Q: What does RPBE//rev-vdW-DF2 give for HCOOH on the (10-15) surface of ruthenium precovered with 8.9 CO species per nm² (cell cross-section 1.35 nm^2) (remark: the same calculation in rev-vdW-DF2 missed its lab check on clean surfaces; the layer rearranges into a higher form than its reference, and a lower one may exist; an adsorbed state may be short-lived; the search may have missed a lower arrangement of the layer)?
A: The ΔE_ads relative to the clean surface (positive = weaker adsorption) is 0.90 eV.